Computed values

At the DFT-LDA level, ZnGeSe (#156) shows an average volume per atom of 19 Å³ per atom. According to optB88-vdW, Sb substituting for vanadium (Sb_V) in vanadyl molybdate (#85) (1 in 4) has a net μ_spin per cell of 2 μ_B and a largest single-site spin moment (m_max) of 0.688 μ_B. At the PBEsol+DMFT level, FeScO3 (#62) shows a largest paramagnetic-state d-shell local moment at long times of 4.660 μ_B and a largest instantaneous d-electron local moment of 4.691 μ_B. At the PBEsol+DMFT level, Ti2F3Br3 (#38) shows a largest paramagnetic-state d-shell local moment at long times of 0.381 μ_B and a largest instantaneous d-electron local moment of 1.325 μ_B.